| formula | space group | theory | remark | bulk modulus B [GPa] | measured |
|---|---|---|---|---|---|
| TiTaNbHfC<sub>4</sub> | P-1 | MACE-MPA-0 (machine-learned potential) | - | 305 | - |
| Ga<sub>2</sub>Ti<sub>2</sub>Y<sub>2</sub>B | C2/m | r2SCAN | - | 86 | - |
| La5Si2O12 | C2/m | MACE-MPA-0 (machine-learned potential) | - | 129 | - |
| InCoSc<sub>3</sub> | P6<sub>3</sub>/mmc | PET-OMat-S (machine-learned potential) | - | 66 | - |
| Co<sub>7</sub>Rh<sub>3</sub> | Amm2 | PBEsol | - | 238 | - |
| Cd<sub>3</sub>MnMg<sub>4</sub>S<sub>4</sub>Te<sub>4</sub> | Cm | SevenNet-0 (machine-learned potential) | - | 43 | - |
| SnWTe<sub>4</sub> | P1 | r2SCAN+rVV10 | - | 35 | - |
| Al<sub>2</sub>NP | R3m | MACE-MPA-0 (machine-learned potential) | - | 113 | - |
| SnPdZr | P6<sub>3</sub>/mmc | PBEsol | - | 139 | - |
| Al<sub>2</sub>GaAuLa | Imm2 | PBEsol | - | 92 | - |
| rock salt HgTe | - | PBEsol | - | 60 | HgTe (F-43m): bulk modulus 45.5 GPa |
| CuAgLa | C2/m | PET-OMAD-S (machine-learned potential) | - | 78 | - |
| GaAgCa<sub>2</sub>Se<sub>4</sub> | I-42m | HSE06 | - | 40 | - |
| RhNbZr<sub>2</sub> | P4/mmm | PET-OMAD-S (machine-learned potential) | doubtful: the cell is unstable against strain in DFT | 136 | - |
| SnSi2N4 | Pm | MACE-MPA-0 (machine-learned potential) | - | 144 | - |
| Ta<sub>2</sub>Hf<sub>6</sub>Si<sub>2</sub>GeC | C2 | PBEsol | - | 172 | - |
| Ni<sub>3</sub>Mo<sub>4</sub> | P6/mmm | EAM (force field) | - | 168 | - |
| Ga<sub>2</sub>Au<sub>2</sub>ScY | P-3m1 | SevenNet-0 (machine-learned potential) | - | 85 | - |
| AlGa<sub>2</sub>PtLa | Imm2 | PET-OMat-S (machine-learned potential) | - | 87 | - |
| Sn4PtS8Se2 | Cm | PET-MAD-S 1.6+D3(BJ) (machine-learned potential) | - | 36 | - |
| KCsO<sub>8</sub>Cl<sub>2</sub> | R-3m | r2SCAN | - | 17 | - |
| Pt<sub>3</sub>IrSb<sub>8</sub> | R-3 | PET-MAD-S 1.6 (machine-learned potential) | - | 109 | - |
| Pd<sub>4</sub>Rh | R-3m | PBEsol | - | 221 | - |
| Ta<sub>2</sub>Ti<sub>3</sub>ZrGe<sub>4</sub> | Amm2 | PBEsol | - | 162 | - |